Computed values

At the DFT (r2SCAN) level, AsB$_{10}$N$_8$P [C222] shows a mixing energy relative to B$_5$N$_4$P and B$_5$N$_4$As in the I$\bar{4}$m2 structure of 1.088 meV/atom.